Calculated properties

Formula, Symmetry, System, Method, Remark, Result
AgInGa4Te3SSe4, Cm, -, B3LYP, doubtful: it includes the strain energy of another functional's geometry, energy of mixing from AgInGa4S4Se4 and AgInGa4Te4Se4 in the P-42m structure 3.032 meV/atom
InNi2Mg, P4/mmm, -, r2SCAN meta-GGA, -, formation energy -0.16 eV/atom
Ti2LaCsO6, C2/m, -, SevenNet-0 (machine-learned potential), -, volume 17.8 Å³/atom
ordered MgS0.25Se0.5Te0.25, P-4m2, +0.8% uniaxial strain along [110], PET-OMat-S (machine-learned potential), -, "energy relative to the unstrained cell 0.188 meV/atom; uniaxial stress, positive in tension 0.259 GPa"
ZnPt4La, F-43m, -, DFT (PBEsol), -, density of states within about 0.2 eV of the Fermi level 0.358 states/eV per atom; shear modulus (Hill average) 47.02 GPa; Young's modulus (Hill average) 129.6 GPa; elastic constant C11 240.6 GPa; elastic constant C12 145.3 GPa; elastic constant C44 46.61 GPa
Al2TaTi, Cmmm, -, HSE06 hybrid DFT, -, calculated band gap 0.00 eV
ordered GaSi0.25Ge0.75P, Cm, -, DFT (PBEsol), -, formation energy -0.23 eV/atom
ordered ZnS0.6Te0.4, C2, -, DSH, -, calculated smallest direct gap 2.877 eV